DFT results

| crystal | space group | functional | average electron effective mass [mₑ] |
|---|---|---|---|
| HfP2O6F2 | No. 164 | r2SCAN | 0.95 |
| RbTlZn2As2 | No. 164 | PBEsol | 0.04 |